| Formula | Symmetry | System | Theory | Remark | Surface energy [J/m2] | experiment |
|---|---|---|---|---|---|---|
| Ag2MgSiSe3S | Cm | (11-1) surface | r2SCAN meta-GGA | perhaps lowered by a distortion | 0.39 | - |
| tetragonal HfNi3 | I4/mmm, tetragonal | (001)-oriented surface, spin-restricted | r2SCAN meta-GGA | - | 2.36 | - |
| Ti3AgAu2Al3 | Cmcm | (110) surface | r2SCAN meta-GGA | - | 1.32 | - |
| Ge3SiO8 | P21/c | (111) surface | r2SCAN meta-GGA | - | 1.18 | - |
| trigonal ordered Hf0.5Ti0.5WC2 | P-3m1, trigonal | (01-13)-oriented surface | r2SCAN meta-GGA | - | 2.79 | - |
| tetragonal Mg4Ga2N | I41/amd, tetragonal | (112)-oriented surface | r2SCAN meta-GGA | - | 1.09 | - |
| orthorhombic ordered In0.5Al0.5Br2 | Pnna, orthorhombic | (101)-oriented surface | r2SCAN meta-GGA | - | 0.06 | - |
| tetragonal Pt3Au | P4/mmm, tetragonal | (001)-oriented surface | r2SCAN meta-GGA | - | 1.05 | - |
| Cs11KMg2Ge16 | P21 | (11-1) surface | r2SCAN meta-GGA | may be polar | 0.22 | - |
| Sc3PdCu | P4/nmm | (105) surface | r2SCAN meta-GGA | - | 1.27 | - |
| monoclinic Ba10Au3I17 | P21/m, monoclinic | (015)-oriented surface | r²SCAN+rVV10 | - | 0.37 | - |
| Al3Si | Pm-3m | (111) surface | r2SCAN meta-GGA | - | 0.71 | - |
| trigonal ZnHfN2 | P3m1, trigonal | (11-20)-oriented surface | r²SCAN+rVV10 | - | 2.00 | - |
| rhombohedral indium selenide bromide (InSeBr) | R3m, rhombohedral | (11-20)-oriented surface | r²SCAN+rVV10 | - | 0.39 | - |
| CaF2 | Fm-3m | (331) surface | r2SCAN meta-GGA | - | 0.65 | CaF2 (fluorite, Fm-3m): surface energy 0.45 J/m² (controlled cleavage) |
| Zr2Mo3C5 | P63/mmc | (10-10) surface | r2SCAN meta-GGA | - | 2.65 | - |
| trigonal Sr9Lu3ScGa2O18 | P-3, trigonal | (2-1-11)-oriented surface | r2SCAN meta-GGA | - | 1.23 | - |
| In4AlAs5 | I-4 | (130) surface | r2SCAN meta-GGA | - | 0.78 | - |
| trigonal BiCuSI2 | P3m1, trigonal | (01-14)-oriented surface | r²SCAN+rVV10 | - | 0.26 | - |
| tetragonal TiCoRh2 | P4/mmm, tetragonal | (111)-oriented surface | r2SCAN meta-GGA | - | 2.31 | - |
| orthorhombic SrLaMg2O3F3 | Pmc21, orthorhombic | (211)-oriented surface | r2SCAN meta-GGA | - | 1.04 | - |
| monoclinic ordered Tl3CdBr1.5Cl3.5 | Pm, monoclinic | (101)-oriented surface | r²SCAN+rVV10 | - | 0.26 | - |
| L12 TaCo3 | Pm-3m | (100) surface | r2SCAN meta-GGA | - | 2.73 | - |
| orthorhombic Pb3Pt2Sn5O20 | Cmmm, orthorhombic | (010)-oriented surface | r2SCAN meta-GGA | - | 1.19 | - |